Calculated properties

- reaction MoCp(CO)2(NO)* → MoCp(CO)(NO)* + CO* on Mo(110) precovered with 9.1 CO per nm², slab area 1.75 × 10⁻¹⁴ cm² per cell: harmonic transition-state theory on rev-vdW-DF2 (remark: this method missed its lab check on clean surfaces' barriers; an adsorbed state may be short-lived; the barrier may be too high, as the path starts above the reactants' lowest state; may be too fast, as any rise to the separated fragments isn't counted) log10 k_fwd (s⁻¹) at 200 °C -1.7, log10 k_fwd (s⁻¹) at 300 °C 1.0, log10 k_fwd (s⁻¹) at 400 °C 2.9